DFT results

formula, symmetry, system, method, result
BaSr3O4, "Pm-3m, cubic", (001) in-plane biaxial strain of +1%, LDA+SOC, total energy per atom referenced to zero strain 2.187 meV per atom; average in-plane stress (σxx + σyy)/2 (tensile > 0) 1.974 GPa
Sr2FeAgO6, "R-3, rhombohedral", -, PBEsol+DMFT, calculated E_gap 0.00 eV